First-principles data

[r2SCAN] Ba₂SeO₅ (Fmm2): G = 19.2 GPa, Young modulus = 49.5 GPa
[r2SCAN] Fe₂Ni₅Al (P4/mmm): G = 90 GPa, Young modulus = 234 GPa